Simulation summary

We ran transition-state theory on HSE06-D3(BJ)//r2SCAN+rVV10 on the reaction [C2H3O2]* + MoF6 → F* + [C2H3O2]MoF5 at a full inhibitor layer of acetic acid (bound by AcOH + OH* → C2H3O2* + H2O; 3.4 per nm²), less one molecule per cell, on amorphous SiO2 with 4.1 OH per nm² (1.45 nm² cell, gas at 10 Pa) (remark: not checked against measurements; from a constrained structure, not a true saddle; one patch of a glass that a learned potential made; the slab has a lower form; with estimated vibrations) and found that its log₁₀ of the net reaction rate per surface site (s⁻¹) at 250 °C, side reactions ignored is -7.2, its log₁₀ of the net reaction rate per surface site (s⁻¹) at 400 °C, side reactions ignored is -5.6 and its log₁₀ of the net reaction rate per surface site (s⁻¹) at 550 °C, side reactions ignored is -4.5.